intermetallic Ti3Sn (space group I4/mmm) / CHGNet 0.3.0 (machine-learned potential) / average volume per atom 18.0 Å³ per atom
lutetium lithium gallium sulfide (LuLi2GaS4) (space group I-4) / PBEsol / lowest ω_opt(Γ) (< 0 if imaginary) 83.92 cm-1 / mean high-frequency relative permittivity 4.710 / directionally averaged long-wavelength refractive index 2.170 / optical birefringence (extraordinary minus ordinary) 0.058
ordered In0.5Al0.25Ga0.25Se (space group P1) / evGW@r2SCAN / calculated energy band gap 2.03 eV
HgAlSeBr (space group Cm) / MACE-MPA-0 (machine-learned potential) (remark: doubtful) / arithmetic mean of the Voigt and Reuss shear moduli 6.50 GPa / VRH Young's modulus 17.28 GPa / Hill-averaged Poisson ratio 0.330 / polycrystalline longitudinal sound velocity 2.357 km s⁻¹ / polycrystalline transverse sound velocity 1.187 km s⁻¹ / elastic-constant Debye temperature T_D 121.4 K
rubidium magnesium phosphide (Rb4MgP2) (space group R-3m) / HSE06 / calculated min. direct gap 1.195 eV
Cd2GeTe4 (space group I-4) / RS-DDH / calculated energy band gap 1.21 eV
RbCdIrIBr3Cl2 (space group P1) / r2SCAN / directional harmonic mean hole mass ⟨1/m_h*⟩⁻¹ 2.167 mₑ / maximum zone-centre vibrational frequency of the computational cell 307.7 cm-1 / alloy formation enthalpy from the C2 parent compounds RbCdIrBr4Cl2 and RbCdIrI4Cl2 -3.566 meV per atom
intermetallic Mg2Cu3PtZn6 (space group Imm2) / SevenNet-l3i5 (machine-learned potential) / average volume per atom 15.7 Å³ per atom
LiGaSeS (space group I2_12_12_1), biaxially strained by +1.5% in the (001) plane, cell otherwise fixed / PBEsol / lowest ω_opt(Γ) (< 0 if imaginary) 84.72 cm-1 / mean high-frequency relative permittivity 5.499 / directionally averaged long-wavelength refractive index 2.345
ordered BaPdTe0.75Se0.25 (space group Imm2) / HSE06 / average volume per atom 28.4 Å³ per atom
intermetallic MgNb2Ni3 (space group P4/mmm) / HISS / average volume per atom 13.7 Å³ per atom
intermetallic VCr2 (space group Fd-3m) / HSE06 / average volume per atom 12.1 Å³ per atom
LuSi2TaO8 (space group I-4) / r2SCAN (remark: doubtful) / electron effective mass 5.41 mₑ
hafnium tantalum silicide (HfTaSi) (space group P4/nmm) / SCAN / ΔH_f -0.65 eV/atom
intermetallic VNiGa (space group I4mm) / r2SCAN+rVV10 / density of states within about 0.2 eV of the Fermi energy 0.651 states/eV per atom / average Fermi velocity 2.901 10⁵ m/s / Drude plasma energy ħω_p averaged over directions 3.970 eV / Drude ħω_p (ab-plane component) 3.868 eV / c-axis Drude plasma frequency 4.166 eV / directionally averaged resistivity–mean free path product 11.92 10⁻¹⁶ Ω m²
lithium calcium iodide (Li2CaI4) (space group C2/m) / r2SCAN+D3(BJ)-ATM (remark: without LO-TO splitting) / ω_max(Γ) 323 cm-1
intermetallic Sc3Ti3W2Zn4 (space group I4/mmm) / r2SCAN+D3(BJ)-ATM / net spin moment 0.10 μB/atom
Y3Ga2InN6 (space group C2/m) / r2SCAN+D3(BJ)-ATM / ΔH_f -0.96 eV/atom
calcium sulfide (CaS2) (space group I4/mcm) / PBEsol / average volume per atom 20.1 Å³ per atom
lanthanum cobalt nickel arsenide (LaCoNiAs2) (space group I-4m2) / rMS-RPBEl (remark: doubtful: it relaxed to a cell whose proportions differ from the given one's by over 8%) / density of states within about 0.2 eV of the Fermi energy 0.497 states/eV per atom / spin polarization near E_F -8.87 % / largest on-site spin moment 1.275 Bohr magnetons
intermetallic Sc2ZnIn (space group Fm-3m) / LAK / average volume per atom 21.5 Å³ per atom
InB3P3Sb (space group R3m) / PBEsol / lowest ω_opt(Γ) (< 0 if imaginary) 51.29 cm-1
Ti3TaCN3 (space group P4/mmm) / GFN1-xTB (tight binding) / lowest ω_opt(Γ) (< 0 if imaginary) 164.5 cm-1
Mg3Cu4S5Se2 (space group R3m) / r2SCAN / density of states within about 0.4 eV of the Fermi energy 0.706 states/eV per atom
magnesium cadmium selenide (Mg5CdSe6) (space group P31m) / GLLB-SC / calculated energy band gap 4.24 eV
lithium nickel telluride (LiNiTe2) (space group R-3m) / AM05 / average volume per atom 20.9 Å³ per atom
ordered Cd0.125Hg0.5Zn0.375Te (space group P3m1) / PBEsol / ΔH_f -0.24 eV/atom
intermetallic PtAgCuAl (space group P4_2/mmc) / HSE06 (remark: without LO-TO splitting) / ω_max(Γ) 299 cm-1
intermetallic ScAuCu (space group Cmcm), at the lattice parameters of ScNiCu / HSE03 / density of states within about 0.2 eV of the Fermi energy 0.380 states/eV per atom
Zr2BTe (space group R-3m) / HSE06 / calculated energy band gap 0.00 eV
intermetallic Ti2CuPtGa2 (space group P-6m2) / SevenNet-l3i5 (machine-learned potential) (remark: without LO-TO splitting) / ω_max(Γ) 235 cm-1
yttrium oxide (YO) (space group P6_3/mmc) / MS-B86bl / density of states within about 0.2 eV of the Fermi energy 0.316 states/eV per atom